First-principles data

According to PBEsol, NiPtCoFe (Pmm2, no. 25) (+1.6% uniaxial deformation along [010]) has a volume of 12 Å³/atom.

According to PBEsol, Co3Sn2S2 (R-3m) (no spin) has an energy relative to the ferromagnetic start of 11.88 meV per Co atom.

According to PBE, Ni5Ho8Tm4Sb (Immm, no. 71) has a lattice constant a of 9.271 Å, a lattice constant b of 9.485 Å and a lattice constant c of 9.800 Å.

According to LDA, Mn2Fe4HgGe (R-3m) (remark: not the ground state; doubtful) has a volume of 12 Å³/atom.